Calculated properties

Fe5Co2Pd2Ni in P4/mmm, Mn substituting for Fe (next to 4 Co, 4 Fe and 4 Pd), 20% Mn by mBEEF -> electronic density of states near the Fermi level (within about 0.4 eV) 0.604 states/eV per atom, spin polarization ratio near the Fermi energy -55.42 %, total spin moment per cell 20.8 μB, maximum spin magnetic moment on a single atom 3.778 μB
GeSi7C7Sn in #8, neutral vacancy on the C sublattice (site 5 of 7), 48-atom cell by DFT-HSE06 -> electronic density of states near the Fermi level (within about 0.4 eV) 0.005 states/eV per atom
PdPtRuTa in #47, neutral Ru on the Ta site, 32-atom cell by DFT-HSE06 -> electronic density of states near the Fermi level (within about 0.4 eV) 0.600 states/eV per atom
AlIr2HfSr in #119, Ta at the Hf position, 1 in 5 by HISS -> electronic density of states near the Fermi level (within about 0.4 eV) 0.416 states/eV per atom